Relaxed structures from a DFT study of Mo(NH3)Cp2 adsorbed on Mo/N-terminated β-Mo2N(001)

They can include metastable forms and reference structures, such as a clean host or a free molecule. Learned potentials proposed many of the starting structures, and made any amorphous part.

A slab (C10H13Mo109N55), relaxed in rev-vdW-DF2 with the first 108 atoms held:
187
Lattice="12.7318 0 0 0 12.7318 0 0 0 27.5" pbc="T T F"
Mo 2.132 0 6
Mo 6.376 0 6
Mo 10.62 0 6
Mo 2.132 4.244 6
Mo 6.376 4.244 6
Mo 10.62 4.244 6
Mo 2.132 8.488 6
Mo 6.376 8.488 6
Mo 10.62 8.488 6
N 0.01 0 6.094
N 4.254 0 6.094
N 8.498 0 6.094
N 0.01 4.244 6.094
N 4.254 4.244 6.094
N 8.498 4.244 6.094
N 0.01 8.488 6.094
N 4.254 8.488 6.094
N 8.498 8.488 6.094
Mo 0.01 2.122 6.189
Mo 4.254 2.122 6.189
Mo 8.498 2.122 6.189
Mo 0.01 6.366 6.189
Mo 4.254 6.366 6.189
Mo 8.498 6.366 6.189
Mo 0.01 10.61 6.189
Mo 4.254 10.61 6.189
Mo 8.498 10.61 6.189
Mo 2.132 2.122 7.997
Mo 6.376 2.122 7.997
Mo 10.62 2.122 7.997
Mo 2.132 6.366 7.997
Mo 6.376 6.366 7.997
Mo 10.62 6.366 7.997
Mo 2.132 10.61 7.997
Mo 6.376 10.61 7.997
Mo 10.62 10.61 7.997
N 2.132 0 8.091
N 6.376 0 8.091
N 10.62 0 8.091
N 2.132 4.244 8.091
N 6.376 4.244 8.091
N 10.62 4.244 8.091
N 2.132 8.488 8.091
N 6.376 8.488 8.091
N 10.62 8.488 8.091
Mo 0.01 0 8.185
Mo 4.254 0 8.185
Mo 8.498 0 8.185
Mo 0.01 4.244 8.185
Mo 4.254 4.244 8.185
Mo 8.498 4.244 8.185
Mo 0.01 8.488 8.185
Mo 4.254 8.488 8.185
Mo 8.498 8.488 8.185
Mo 0.01 2.122 9.993
Mo 4.254 2.122 9.993
Mo 8.498 2.122 9.993
Mo 0.01 6.366 9.993
Mo 4.254 6.366 9.993
Mo 8.498 6.366 9.993
Mo 0.01 10.61 9.993
Mo 4.254 10.61 9.993
Mo 8.498 10.61 9.993
N 2.132 2.122 10.088
N 6.376 2.122 10.088
N 10.62 2.122 10.088
N 2.132 6.366 10.088
N 6.376 6.366 10.088
N 10.62 6.366 10.088
N 2.132 10.61 10.088
N 6.376 10.61 10.088
N 10.62 10.61 10.088
Mo 2.132 0 10.182
Mo 6.376 0 10.182
Mo 10.62 0 10.182
Mo 2.132 4.244 10.182
Mo 6.376 4.244 10.182
Mo 10.62 4.244 10.182
Mo 2.132 8.488 10.182
Mo 6.376 8.488 10.182
Mo 10.62 8.488 10.182
Mo 0.01 0 11.99
Mo 4.254 0 11.99
Mo 8.498 0 11.99
Mo 0.01 4.244 11.99
Mo 4.254 4.244 11.99
Mo 8.498 4.244 11.99
Mo 0.01 8.488 11.99
Mo 4.254 8.488 11.99
Mo 8.498 8.488 11.99
N 0.01 2.122 12.084
N 4.254 2.122 12.084
N 8.498 2.122 12.084
N 0.01 6.366 12.084
N 4.254 6.366 12.084
N 8.498 6.366 12.084
N 0.01 10.61 12.084
N 4.254 10.61 12.084
N 8.498 10.61 12.084
Mo 2.132 2.122 12.178
Mo 6.376 2.122 12.178
Mo 10.62 2.122 12.178
Mo 2.132 6.366 12.178
Mo 6.376 6.366 12.178
Mo 10.62 6.366 12.178
Mo 2.132 10.61 12.178
Mo 6.376 10.61 12.178
Mo 10.62 10.61 12.178
N 4.254 0.009 14.025
N 0.006 4.239 14.044
N 4.252 4.241 14.043
Mo 2.116 8.496 14.003
N 8.476 8.49 14.025
Mo 10.606 8.508 13.976
Mo 2.142 0.042 14.139
Mo 6.362 0.002 14.138
Mo 2.128 4.18 14.102
Mo 6.378 4.232 14.146
N 8.502 4.241 14.063
N 0.007 8.496 14.105
N 4.24 8.492 14.086
N 0.021 12.729 14.059
N 8.502 12.729 14.06
Mo 4.235 2.12 14.249
Mo 10.617 4.249 14.162
Mo 4.285 6.379 14.247
Mo 8.467 6.356 14.244
Mo 6.356 8.464 14.165
Mo 4.272 10.6 14.233
Mo 8.55 10.612 14.239
Mo 10.618 12.713 14.164
Mo 0.046 2.123 14.265
Mo 8.496 2.118 14.263
Mo 0.038 6.386 14.251
Mo 12.697 10.602 14.26
Mo 2.201 6.35 15.924
Mo 6.394 2.106 15.977
Mo 10.624 2.131 15.966
Mo 2.137 2.15 16.003
Mo 0.02 4.232 16.026
Mo 4.254 4.234 16.031
Mo 6.39 6.321 15.978
Mo 10.705 6.391 15.988
Mo 8.455 8.457 16.015
N 10.553 8.521 16.033
Mo 6.326 10.61 15.974
Mo 10.641 10.606 15.95
Mo 8.512 0.015 16.055
Mo 12.675 0.007 16.051
Mo 8.486 4.235 16.06
N 2.152 8.496 16.076
Mo 4.204 12.671 16.059
Mo 4.35 8.642 16.201
Mo 2.253 10.614 16.196
N 6.37 0.004 16.264
N 10.59 0.004 16.346
N 2.045 0.083 16.267
N 6.367 4.212 16.318
N 10.62 4.234 16.309
N 2.136 4.26 16.306
N 6.442 8.404 16.325
Mo 12.686 8.445 16.261
C 4.885 10.205 17.769
C 3.813 11.232 17.782
H 10.836 6.705 18.01
C 11.855 7.243 17.963
H 5.957 10.516 18.021
Mo 2.066 8.124 18.056
H 4.069 12.306 18.1
C 11.827 8.659 18.36
H 10.891 9.225 18.424
H 4.035 6.252 18.57
C 4.404 9.075 18.587
C 2.693 10.674 18.559
H 0.447 5.578 18.733
C 0.273 6.656 18.697
H 5.117 8.378 19.033
H 1.931 11.324 18.993
N 3.237 6.495 19.175
H 2.695 5.634 19.293
C 0.16 8.843 19.347
C 3.178 9.48 19.287
C 0.683 7.581 19.724
H 0.309 9.767 19.904
H 3.599 6.767 20.098
H 3.075 9.4 20.377
H 1.261 7.364 20.62

A slab (C10H13Mo109N55), relaxed in rev-vdW-DF2 with the first 108 atoms held:
187
Lattice="12.7318 0 0 0 12.7318 0 0 0 27.5" pbc="T T F"
Mo 2.132 0 6
Mo 6.376 0 6
Mo 10.62 0 6
Mo 2.132 4.244 6
Mo 6.376 4.244 6
Mo 10.62 4.244 6
Mo 2.132 8.488 6
Mo 6.376 8.488 6
Mo 10.62 8.488 6
N 0.01 0 6.094
N 4.254 0 6.094
N 8.498 0 6.094
N 0.01 4.244 6.094
N 4.254 4.244 6.094
N 8.498 4.244 6.094
N 0.01 8.488 6.094
N 4.254 8.488 6.094
N 8.498 8.488 6.094
Mo 0.01 2.122 6.189
Mo 4.254 2.122 6.189
Mo 8.498 2.122 6.189
Mo 0.01 6.366 6.189
Mo 4.254 6.366 6.189
Mo 8.498 6.366 6.189
Mo 0.01 10.61 6.189
Mo 4.254 10.61 6.189
Mo 8.498 10.61 6.189
Mo 2.132 2.122 7.997
Mo 6.376 2.122 7.997
Mo 10.62 2.122 7.997
Mo 2.132 6.366 7.997
Mo 6.376 6.366 7.997
Mo 10.62 6.366 7.997
Mo 2.132 10.61 7.997
Mo 6.376 10.61 7.997
Mo 10.62 10.61 7.997
N 2.132 0 8.091
N 6.376 0 8.091
N 10.62 0 8.091
N 2.132 4.244 8.091
N 6.376 4.244 8.091
N 10.62 4.244 8.091
N 2.132 8.488 8.091
N 6.376 8.488 8.091
N 10.62 8.488 8.091
Mo 0.01 0 8.185
Mo 4.254 0 8.185
Mo 8.498 0 8.185
Mo 0.01 4.244 8.185
Mo 4.254 4.244 8.185
Mo 8.498 4.244 8.185
Mo 0.01 8.488 8.185
Mo 4.254 8.488 8.185
Mo 8.498 8.488 8.185
Mo 0.01 2.122 9.993
Mo 4.254 2.122 9.993
Mo 8.498 2.122 9.993
Mo 0.01 6.366 9.993
Mo 4.254 6.366 9.993
Mo 8.498 6.366 9.993
Mo 0.01 10.61 9.993
Mo 4.254 10.61 9.993
Mo 8.498 10.61 9.993
N 2.132 2.122 10.088
N 6.376 2.122 10.088
N 10.62 2.122 10.088
N 2.132 6.366 10.088
N 6.376 6.366 10.088
N 10.62 6.366 10.088
N 2.132 10.61 10.088
N 6.376 10.61 10.088
N 10.62 10.61 10.088
Mo 2.132 0 10.182
Mo 6.376 0 10.182
Mo 10.62 0 10.182
Mo 2.132 4.244 10.182
Mo 6.376 4.244 10.182
Mo 10.62 4.244 10.182
Mo 2.132 8.488 10.182
Mo 6.376 8.488 10.182
Mo 10.62 8.488 10.182
Mo 0.01 0 11.99
Mo 4.254 0 11.99
Mo 8.498 0 11.99
Mo 0.01 4.244 11.99
Mo 4.254 4.244 11.99
Mo 8.498 4.244 11.99
Mo 0.01 8.488 11.99
Mo 4.254 8.488 11.99
Mo 8.498 8.488 11.99
N 0.01 2.122 12.084
N 4.254 2.122 12.084
N 8.498 2.122 12.084
N 0.01 6.366 12.084
N 4.254 6.366 12.084
N 8.498 6.366 12.084
N 0.01 10.61 12.084
N 4.254 10.61 12.084
N 8.498 10.61 12.084
Mo 2.132 2.122 12.178
Mo 6.376 2.122 12.178
Mo 10.62 2.122 12.178
Mo 2.132 6.366 12.178
Mo 6.376 6.366 12.178
Mo 10.62 6.366 12.178
Mo 2.132 10.61 12.178
Mo 6.376 10.61 12.178
Mo 10.62 10.61 12.178
Mo 10.617 0.015 13.934
N 8.493 0.005 14.044
N 0.01 4.233 14.042
N 0.004 8.474 14.043
N 8.496 8.493 14.05
N 4.252 0.004 14.073
Mo 2.114 4.234 14.147
N 4.252 4.238 14.059
N 8.5 4.244 14.054
Mo 10.634 4.242 14.143
Mo 2.137 8.488 14.13
N 4.253 8.489 14.054
Mo 6.374 8.5 14.145
Mo 10.614 8.474 14.137
N 0.005 12.715 14.071
Mo 6.407 0.014 14.196
Mo 0.007 2.117 14.248
Mo 4.303 2.119 14.247
Mo 8.436 2.128 14.243
Mo 6.373 4.232 14.158
Mo 0.007 6.363 14.243
Mo 0.059 10.589 14.232
Mo 2.1 12.727 14.183
Mo 4.238 6.359 14.261
Mo 8.513 6.366 14.261
Mo 4.254 10.615 14.268
Mo 8.476 10.616 14.265
N 10.59 0.013 15.947
Mo 6.357 2.128 15.995
Mo 10.7 2.115 16.03
Mo 8.463 4.252 16.049
Mo 2.154 6.362 15.965
Mo 6.373 6.372 15.967
Mo 10.604 6.376 15.968
Mo 0.021 8.475 16.029
Mo 8.501 8.461 16.041
Mo 2.149 10.59 15.983
Mo 6.36 10.607 15.975
Mo 10.642 10.646 15.978
Mo 4.267 0.009 16.07
Mo 8.481 0.024 16.117
Mo 12.726 0.038 16.126
Mo 2.032 2.127 16.062
Mo 0.004 4.184 16.111
Mo 4.278 4.243 16.06
Mo 4.249 8.472 16.054
N 6.371 4.248 16.341
N 2.161 4.268 16.275
N 10.575 4.281 16.255
N 2.135 8.475 16.306
N 6.378 8.492 16.306
N 10.629 8.478 16.294
N 2.17 12.68 16.317
N 6.357 0.009 16.376
H 12.666 5.187 17.908
Mo 12.718 2.037 18.075
C 10.098 10.89 18.189
C 11.389 11.508 18.228
C 9.084 11.94 18.324
H 1.836 12.602 18.271
C 11.219 0.247 18.514
C 9.733 0.452 18.468
C 12.641 4.202 18.478
H 9.921 9.859 18.505
H 12.273 10.956 18.552
H 8.055 11.744 18.634
H 10.414 3.908 18.781
H 9.255 1.35 18.858
N 1.404 0.466 18.995
C 11.43 3.653 19.068
H 2.077 4.028 19.108
C 1.043 3.725 19.249
H 2.178 0.955 19.454
H 11.542 0.398 19.563
H 0.964 12.585 19.691
C 11.834 2.855 20.173
C 0.511 2.901 20.279
H 11.171 2.277 20.814
H 1.095 2.361 21.024

A slab (C10H13Mo109N55), relaxed in rev-vdW-DF2 with the first 108 atoms held:
187
Lattice="12.7318 0 0 0 12.7318 0 0 0 27.5" pbc="T T F"
Mo 2.132 0 6
Mo 6.376 0 6
Mo 10.62 0 6
Mo 2.132 4.244 6
Mo 6.376 4.244 6
Mo 10.62 4.244 6
Mo 2.132 8.488 6
Mo 6.376 8.488 6
Mo 10.62 8.488 6
N 0.01 0 6.094
N 4.254 0 6.094
N 8.498 0 6.094
N 0.01 4.244 6.094
N 4.254 4.244 6.094
N 8.498 4.244 6.094
N 0.01 8.488 6.094
N 4.254 8.488 6.094
N 8.498 8.488 6.094
Mo 0.01 2.122 6.189
Mo 4.254 2.122 6.189
Mo 8.498 2.122 6.189
Mo 0.01 6.366 6.189
Mo 4.254 6.366 6.189
Mo 8.498 6.366 6.189
Mo 0.01 10.61 6.189
Mo 4.254 10.61 6.189
Mo 8.498 10.61 6.189
Mo 2.132 2.122 7.997
Mo 6.376 2.122 7.997
Mo 10.62 2.122 7.997
Mo 2.132 6.366 7.997
Mo 6.376 6.366 7.997
Mo 10.62 6.366 7.997
Mo 2.132 10.61 7.997
Mo 6.376 10.61 7.997
Mo 10.62 10.61 7.997
N 2.132 0 8.091
N 6.376 0 8.091
N 10.62 0 8.091
N 2.132 4.244 8.091
N 6.376 4.244 8.091
N 10.62 4.244 8.091
N 2.132 8.488 8.091
N 6.376 8.488 8.091
N 10.62 8.488 8.091
Mo 0.01 0 8.185
Mo 4.254 0 8.185
Mo 8.498 0 8.185
Mo 0.01 4.244 8.185
Mo 4.254 4.244 8.185
Mo 8.498 4.244 8.185
Mo 0.01 8.488 8.185
Mo 4.254 8.488 8.185
Mo 8.498 8.488 8.185
Mo 0.01 2.122 9.993
Mo 4.254 2.122 9.993
Mo 8.498 2.122 9.993
Mo 0.01 6.366 9.993
Mo 4.254 6.366 9.993
Mo 8.498 6.366 9.993
Mo 0.01 10.61 9.993
Mo 4.254 10.61 9.993
Mo 8.498 10.61 9.993
N 2.132 2.122 10.088
N 6.376 2.122 10.088
N 10.62 2.122 10.088
N 2.132 6.366 10.088
N 6.376 6.366 10.088
N 10.62 6.366 10.088
N 2.132 10.61 10.088
N 6.376 10.61 10.088
N 10.62 10.61 10.088
Mo 2.132 0 10.182
Mo 6.376 0 10.182
Mo 10.62 0 10.182
Mo 2.132 4.244 10.182
Mo 6.376 4.244 10.182
Mo 10.62 4.244 10.182
Mo 2.132 8.488 10.182
Mo 6.376 8.488 10.182
Mo 10.62 8.488 10.182
Mo 0.01 0 11.99
Mo 4.254 0 11.99
Mo 8.498 0 11.99
Mo 0.01 4.244 11.99
Mo 4.254 4.244 11.99
Mo 8.498 4.244 11.99
Mo 0.01 8.488 11.99
Mo 4.254 8.488 11.99
Mo 8.498 8.488 11.99
N 0.01 2.122 12.084
N 4.254 2.122 12.084
N 8.498 2.122 12.084
N 0.01 6.366 12.084
N 4.254 6.366 12.084
N 8.498 6.366 12.084
N 0.01 10.61 12.084
N 4.254 10.61 12.084
N 8.498 10.61 12.084
Mo 2.132 2.122 12.178
Mo 6.376 2.122 12.178
Mo 10.62 2.122 12.178
Mo 2.132 6.366 12.178
Mo 6.376 6.366 12.178
Mo 10.62 6.366 12.178
Mo 2.132 10.61 12.178
Mo 6.376 10.61 12.178
Mo 10.62 10.61 12.178
N 4.232 -0.001 14.025
N 0.008 4.247 14.043
N 8.494 4.249 14.044
N 0.01 8.479 14.025
Mo 6.362 12.712 13.973
Mo 10.604 12.725 14
N 4.258 4.248 14.063
Mo 2.134 4.257 14.147
Mo 10.616 4.308 14.102
Mo 10.63 8.446 14.137
Mo 2.118 8.487 14.139
N 4.258 8.492 14.06
N 8.509 8.491 14.059
N 8.495 12.724 14.105
N 12.728 12.727 14.087
Mo 2.112 0.024 14.165
Mo 0.041 2.108 14.247
Mo 4.223 2.132 14.244
Mo 6.373 4.239 14.162
Mo 12.723 6.368 14.249
Mo 6.374 8.507 14.164
Mo 0.028 10.62 14.233
Mo 4.305 10.608 14.239
Mo 8.526 2.101 14.252
Mo 4.252 6.37 14.263
Mo 8.534 6.365 14.265
Mo 8.452 10.617 14.26
Mo 10.689 2.137 15.925
Mo 4.21 0.031 16.015
Mo 6.46 2.095 15.988
Mo 2.146 2.167 15.977
Mo 0.01 4.253 16.03
Mo 8.508 4.254 16.026
Mo 10.625 6.337 16.003
Mo 2.151 6.382 15.977
Mo 6.38 6.356 15.966
Mo 2.082 10.61 15.975
Mo 6.397 10.614 15.95
N 6.308 12.699 16.029
Mo 4.243 4.251 16.06
Mo 4.268 8.471 16.055
Mo 8.431 8.481 16.051
Mo 12.694 8.548 16.058
N 10.639 12.722 16.074
Mo 10.742 10.605 16.195
Mo 0.105 12.578 16.201
Mo 8.441 0.038 16.261
N 2.197 0.084 16.326
N 10.624 4.227 16.307
N 2.123 4.276 16.318
N 6.377 4.253 16.309
N 10.534 8.404 16.265
N 2.126 8.484 16.265
N 6.346 8.484 16.346
C 12.301 9.986 17.781
C 0.639 11.015 17.77
C 7.604 1.233 17.965
H 6.587 1.771 18.011
H 1.711 10.707 18.023
Mo 10.549 0.361 18.054
H 12.559 8.912 18.099
H 6.642 11.98 18.418
C 7.577 12.546 18.355
H 12.51 2.236 18.573
C 11.18 10.542 18.558
C 0.156 12.144 18.588
C 8.752 1.818 18.704
H 8.923 2.896 18.747
H 0.867 0.11 19.035
H 10.418 9.89 18.99
N 11.713 1.992 19.178
H 11.166 2.85 19.296
C 11.661 11.737 19.286
C 8.643 12.357 19.339
C 9.164 0.887 19.725
H 8.794 11.43 19.89
H 12.074 1.719 20.102
H 11.555 11.82 20.375
H 9.741 1.099 20.624

A slab (C10H13Mo109N55), relaxed in rev-vdW-DF2 with the first 108 atoms held:
187
Lattice="12.7318 0 0 0 12.7318 0 0 0 27.5" pbc="T T F"
Mo 2.132 0 6
Mo 6.376 0 6
Mo 10.62 0 6
Mo 2.132 4.244 6
Mo 6.376 4.244 6
Mo 10.62 4.244 6
Mo 2.132 8.488 6
Mo 6.376 8.488 6
Mo 10.62 8.488 6
N 0.01 0 6.094
N 4.254 0 6.094
N 8.498 0 6.094
N 0.01 4.244 6.094
N 4.254 4.244 6.094
N 8.498 4.244 6.094
N 0.01 8.488 6.094
N 4.254 8.488 6.094
N 8.498 8.488 6.094
Mo 0.01 2.122 6.189
Mo 4.254 2.122 6.189
Mo 8.498 2.122 6.189
Mo 0.01 6.366 6.189
Mo 4.254 6.366 6.189
Mo 8.498 6.366 6.189
Mo 0.01 10.61 6.189
Mo 4.254 10.61 6.189
Mo 8.498 10.61 6.189
Mo 2.132 2.122 7.997
Mo 6.376 2.122 7.997
Mo 10.62 2.122 7.997
Mo 2.132 6.366 7.997
Mo 6.376 6.366 7.997
Mo 10.62 6.366 7.997
Mo 2.132 10.61 7.997
Mo 6.376 10.61 7.997
Mo 10.62 10.61 7.997
N 2.132 0 8.091
N 6.376 0 8.091
N 10.62 0 8.091
N 2.132 4.244 8.091
N 6.376 4.244 8.091
N 10.62 4.244 8.091
N 2.132 8.488 8.091
N 6.376 8.488 8.091
N 10.62 8.488 8.091
Mo 0.01 0 8.185
Mo 4.254 0 8.185
Mo 8.498 0 8.185
Mo 0.01 4.244 8.185
Mo 4.254 4.244 8.185
Mo 8.498 4.244 8.185
Mo 0.01 8.488 8.185
Mo 4.254 8.488 8.185
Mo 8.498 8.488 8.185
Mo 0.01 2.122 9.993
Mo 4.254 2.122 9.993
Mo 8.498 2.122 9.993
Mo 0.01 6.366 9.993
Mo 4.254 6.366 9.993
Mo 8.498 6.366 9.993
Mo 0.01 10.61 9.993
Mo 4.254 10.61 9.993
Mo 8.498 10.61 9.993
N 2.132 2.122 10.088
N 6.376 2.122 10.088
N 10.62 2.122 10.088
N 2.132 6.366 10.088
N 6.376 6.366 10.088
N 10.62 6.366 10.088
N 2.132 10.61 10.088
N 6.376 10.61 10.088
N 10.62 10.61 10.088
Mo 2.132 0 10.182
Mo 6.376 0 10.182
Mo 10.62 0 10.182
Mo 2.132 4.244 10.182
Mo 6.376 4.244 10.182
Mo 10.62 4.244 10.182
Mo 2.132 8.488 10.182
Mo 6.376 8.488 10.182
Mo 10.62 8.488 10.182
Mo 0.01 0 11.99
Mo 4.254 0 11.99
Mo 8.498 0 11.99
Mo 0.01 4.244 11.99
Mo 4.254 4.244 11.99
Mo 8.498 4.244 11.99
Mo 0.01 8.488 11.99
Mo 4.254 8.488 11.99
Mo 8.498 8.488 11.99
N 0.01 2.122 12.084
N 4.254 2.122 12.084
N 8.498 2.122 12.084
N 0.01 6.366 12.084
N 4.254 6.366 12.084
N 8.498 6.366 12.084
N 0.01 10.61 12.084
N 4.254 10.61 12.084
N 8.498 10.61 12.084
Mo 2.132 2.122 12.178
Mo 6.376 2.122 12.178
Mo 10.62 2.122 12.178
Mo 2.132 6.366 12.178
Mo 6.376 6.366 12.178
Mo 10.62 6.366 12.178
Mo 2.132 10.61 12.178
Mo 6.376 10.61 12.178
Mo 10.62 10.61 12.178
N 8.51 4.251 14.05
N 0.014 8.483 14.038
N 8.496 8.484 14.038
N 8.497 12.728 14.025
N 0.003 0.001 14.055
Mo 2.129 0.009 14.15
N 4.255 0.004 14.062
N 4.257 4.241 14.057
N 12.72 4.236 14.075
Mo 6.402 4.25 14.14
Mo 2.134 8.486 14.142
N 4.255 8.49 14.059
Mo 6.375 8.492 14.144
Mo 10.622 8.508 14.088
Mo 6.393 12.724 14.149
Mo 10.612 12.688 14.113
Mo 4.208 2.13 14.249
Mo 8.486 2.142 14.236
Mo 2.129 4.228 14.158
Mo 0.024 6.355 14.24
Mo 8.517 10.601 14.248
Mo 0.052 2.135 14.258
Mo 10.589 4.234 14.255
Mo 8.47 6.342 14.253
Mo 4.277 6.372 14.26
Mo 4.269 10.619 14.26
Mo 12.72 10.603 14.258
Mo 0.074 0.003 16.049
Mo 2.125 2.128 15.973
Mo 6.436 2.149 15.996
Mo 10.612 6.338 15.993
Mo 2.157 6.389 15.958
Mo 6.366 6.388 15.979
Mo 0.002 8.482 16.029
Mo 8.492 8.485 16.021
Mo 2.136 10.605 15.964
Mo 6.369 10.617 15.977
Mo 10.628 10.573 15.981
Mo 4.238 0 16.055
Mo 8.478 0.05 16.054
Mo 10.523 2.035 16.122
Mo 4.211 4.264 16.055
Mo 0.114 4.351 16.091
Mo 4.278 8.507 16.058
Mo 8.489 4.136 16.22
N 10.675 12.617 16.236
N 2.154 0.006 16.338
N 6.32 4.327 16.26
N 2.137 8.491 16.303
N 6.391 8.512 16.32
N 10.612 8.457 16.254
N 6.353 12.728 16.284
N 10.696 4.134 16.424
N 2.163 4.254 16.388
C 8.894 1.476 17.75
C 7.879 2.553 17.782
H 6.785 2.308 18.022
H 8.602 0.41 18.08
H 12.62 2.548 18.157
Mo 11.039 5.041 18.284
C 10.117 1.992 18.356
H 12.408 7.985 18.404
C 8.446 3.694 18.494
N 12.605 3.323 18.849
H 9.741 7.849 18.779
H 10.777 1.29 18.873
H 0.843 3.646 18.942
C 9.799 3.325 18.986
H 7.819 4.404 19.035
C 11.879 7.216 18.971
C 10.475 7.164 19.193
H 12.322 2.915 19.749
C 12.5 6.195 19.731
H 0.838 6.008 19.779
H 9.895 3.318 20.087
C 10.224 6.127 20.14
C 11.472 5.529 20.48
H 9.249 5.848 20.531
H 11.617 4.724 21.195

A slab (C10H13Mo109N55), relaxed in rev-vdW-DF2 with the first 108 atoms held:
187
Lattice="12.7318 0 0 0 12.7318 0 0 0 27.5" pbc="T T F"
Mo 2.132 0 6
Mo 6.376 0 6
Mo 10.62 0 6
Mo 2.132 4.244 6
Mo 6.376 4.244 6
Mo 10.62 4.244 6
Mo 2.132 8.488 6
Mo 6.376 8.488 6
Mo 10.62 8.488 6
N 0.01 0 6.094
N 4.254 0 6.094
N 8.498 0 6.094
N 0.01 4.244 6.094
N 4.254 4.244 6.094
N 8.498 4.244 6.094
N 0.01 8.488 6.094
N 4.254 8.488 6.094
N 8.498 8.488 6.094
Mo 0.01 2.122 6.189
Mo 4.254 2.122 6.189
Mo 8.498 2.122 6.189
Mo 0.01 6.366 6.189
Mo 4.254 6.366 6.189
Mo 8.498 6.366 6.189
Mo 0.01 10.61 6.189
Mo 4.254 10.61 6.189
Mo 8.498 10.61 6.189
Mo 2.132 2.122 7.997
Mo 6.376 2.122 7.997
Mo 10.62 2.122 7.997
Mo 2.132 6.366 7.997
Mo 6.376 6.366 7.997
Mo 10.62 6.366 7.997
Mo 2.132 10.61 7.997
Mo 6.376 10.61 7.997
Mo 10.62 10.61 7.997
N 2.132 0 8.091
N 6.376 0 8.091
N 10.62 0 8.091
N 2.132 4.244 8.091
N 6.376 4.244 8.091
N 10.62 4.244 8.091
N 2.132 8.488 8.091
N 6.376 8.488 8.091
N 10.62 8.488 8.091
Mo 0.01 0 8.185
Mo 4.254 0 8.185
Mo 8.498 0 8.185
Mo 0.01 4.244 8.185
Mo 4.254 4.244 8.185
Mo 8.498 4.244 8.185
Mo 0.01 8.488 8.185
Mo 4.254 8.488 8.185
Mo 8.498 8.488 8.185
Mo 0.01 2.122 9.993
Mo 4.254 2.122 9.993
Mo 8.498 2.122 9.993
Mo 0.01 6.366 9.993
Mo 4.254 6.366 9.993
Mo 8.498 6.366 9.993
Mo 0.01 10.61 9.993
Mo 4.254 10.61 9.993
Mo 8.498 10.61 9.993
N 2.132 2.122 10.088
N 6.376 2.122 10.088
N 10.62 2.122 10.088
N 2.132 6.366 10.088
N 6.376 6.366 10.088
N 10.62 6.366 10.088
N 2.132 10.61 10.088
N 6.376 10.61 10.088
N 10.62 10.61 10.088
Mo 2.132 0 10.182
Mo 6.376 0 10.182
Mo 10.62 0 10.182
Mo 2.132 4.244 10.182
Mo 6.376 4.244 10.182
Mo 10.62 4.244 10.182
Mo 2.132 8.488 10.182
Mo 6.376 8.488 10.182
Mo 10.62 8.488 10.182
Mo 0.01 0 11.99
Mo 4.254 0 11.99
Mo 8.498 0 11.99
Mo 0.01 4.244 11.99
Mo 4.254 4.244 11.99
Mo 8.498 4.244 11.99
Mo 0.01 8.488 11.99
Mo 4.254 8.488 11.99
Mo 8.498 8.488 11.99
N 0.01 2.122 12.084
N 4.254 2.122 12.084
N 8.498 2.122 12.084
N 0.01 6.366 12.084
N 4.254 6.366 12.084
N 8.498 6.366 12.084
N 0.01 10.61 12.084
N 4.254 10.61 12.084
N 8.498 10.61 12.084
Mo 2.132 2.122 12.178
Mo 6.376 2.122 12.178
Mo 10.62 2.122 12.178
Mo 2.132 6.366 12.178
Mo 6.376 6.366 12.178
Mo 10.62 6.366 12.178
Mo 2.132 10.61 12.178
Mo 6.376 10.61 12.178
Mo 10.62 10.61 12.178
Mo 10.616 4.255 13.839
Mo 6.389 4.232 13.921
N 4.261 0.003 14.046
N 4.253 8.5 14.032
N 0.018 4.241 14.066
N 4.259 4.253 14.113
N 8.493 4.26 14.059
N 0.006 8.485 14.066
Mo 6.367 8.53 14.125
N 8.492 8.491 14.056
N 0.009 12.729 14.062
Mo 6.386 12.66 14.103
N 8.505 12.725 14.051
Mo 4.2 2.136 14.241
Mo 2.13 4.235 14.223
Mo 4.206 6.353 14.242
Mo 8.54 6.378 14.24
Mo 2.148 8.469 14.16
Mo 10.628 8.468 14.177
Mo 2.131 12.721 14.155
Mo 10.62 12.708 14.158
Mo 0.048 2.118 14.257
Mo 8.485 2.147 14.259
Mo 0.016 6.361 14.253
Mo 0.017 10.604 14.274
Mo 4.28 10.611 14.256
Mo 8.483 10.61 14.271
N 10.591 4.216 15.817
Mo 4.258 0.005 16.033
Mo 8.485 0.015 16.039
Mo 2.147 2.082 15.991
Mo 6.348 2.13 15.958
Mo 10.593 2.163 15.994
N 6.317 4.282 15.975
Mo 10.619 6.309 15.99
Mo 2.207 6.358 16.027
Mo 8.56 8.51 16.046
Mo 2.132 10.591 15.984
Mo 10.619 10.617 15.996
Mo 6.378 10.651 16.007
Mo 12.707 4.252 16.108
Mo 4.308 8.413 16.07
Mo 12.727 8.504 16.059
Mo 0.008 12.708 16.053
Mo 4.139 4.369 16.22
Mo 8.534 4.364 16.179
Mo 6.286 6.379 16.17
N 6.37 0.03 16.312
N 2.14 8.486 16.293
N 6.459 8.589 16.251
N 2.137 12.704 16.323
N 10.608 12.715 16.32
N 2.023 4.155 16.404
N 10.647 8.489 16.351
C 3.755 5.879 17.832
C 4.791 6.946 17.805
Mo 6.708 3.964 17.898
C 10.284 2.895 18.148
C 11.372 5.036 18.119
C 9.905 5.288 18.075
H 2.698 6.164 18.139
H 4.5 8.013 18.114
C 11.585 3.598 18.179
C 9.198 3.966 18.224
C 5.961 6.437 18.545
C 4.343 4.734 18.593
H 12.037 5.738 18.624
H 9.497 6.159 18.597
H 12.446 3.169 18.699
H 10.177 1.996 18.768
H 6.705 7.118 18.963
H 8.531 3.944 19.144
H 3.695 4.01 19.091
H 7.202 1.519 19.207
H 5.6 1.854 19.28
C 5.581 5.203 19.257
N 6.53 2.264 19.419
H 5.704 5.117 20.345
H 6.624 2.516 20.41
